{"compound": "α-cristobalite SiO2(101) with 4.9 single silanols per nm²", "system": "loss peak (mostly the O-H stretch of OH bonded to Si) in the infrared difference spectrum (after less before, reacting groups only, field normal to the surface, 20 cm-1 line width) of the step Si-O-H* + HfCl4 → Si-O-HfCl3* + HCl (earlier: SiCl4 binds at O-H and loses Cl as HCl, then H2O replaces the grafted group's Cl with OH, releasing HCl (three times)), 1.6 nm² cell", "method": "r²SCAN+rVV10", "remark": "not checked against measurements; the product may have lower forms", "I_IR lost per cell (one line of equal height) [km/mol]": 43}
{"compound": "Si(100)-(2×1), with one OH and one H on each dimer, and every OH on the same side of the row", "system": "loss peak (mostly the O-H stretch of OH bonded to Si) in the infrared difference spectrum (after less before, reacting groups only, field normal to the surface, 20 cm-1 line width) of the step O-H* + SiMe3(NMe2) → O-SiMe3* + HNMe2, 1.2 nm² cell", "method": "r²SCAN+rVV10", "remark": "not checked against measurements; the product may have lower forms", "I_IR lost per cell (one line of equal height) [km/mol]": 20}
{"compound": "β-Si3N4(0001) with 6.0 NH2 and 6.0 NH per nm²", "system": "loss peak (mostly the antisymmetric C-H stretch of CH3 bonded to N; the lower in wavenumber of 2 such) in the infrared difference spectrum (after less before, reacting groups only, field normal to the surface, 20 cm-1 line width) of the step N-Hf(NH2)(NMe2)2* + NH3 → N-Hf(NH2)2(NMe2)* + HNMe2 (earlier: Hf(NMe2)4 binds at N-H and loses NMe2 as HNMe2, then NH3 replaces the grafted group's NMe2 with NH2, releasing HNMe2), 1.5 nm² cell", "method": "r²SCAN+rVV10", "remark": "not checked against measurements; the product may have lower forms", "I_IR lost per cell (one line of equal height) [km/mol]": 23}